Simulation summary

With HSE06 + SOC, we obtain for holes in rhombohedral Li2BaMg2Ge2 in R-3m a peak thermoelectric power factor per relaxation time at 300 K of 4.8 ×10¹⁰ W/(m K² s), a peak thermoelectric power factor per relaxation time at 600 K of 12 ×10¹⁰ W/(m K² s) and a peak thermoelectric power factor per relaxation time at 900 K of 23 ×10¹⁰ W/(m K² s).